When the Al3 As1 Ga1 N3 (11-20) surface [P3m1] (6.5 Å thick film) is calculated with r2SCAN meta-GGA, the surface energy γ is 0.71 J/m². When the (100) surface of Ca-Mg-Y compound Ca2Mg5Y [I4/mmm] (13.3 Å thick film) is calculated with PET-OMAD-S (machine-learned potential), the surface energy γ is 0.64 J/m².